Simulation summary

CoCu (No. 166) | PET-OMat-S (machine-learned potential) | C44: 57.97 GPa | polycrystalline Poisson's ratio ν (Hill average): 0.317 | longitudinal acoustic velocity (polycrystalline average): 5.404 km s⁻¹ | polycrystalline transverse sound velocity: 2.795 km s⁻¹ | ΘD (elastic): 415.0 K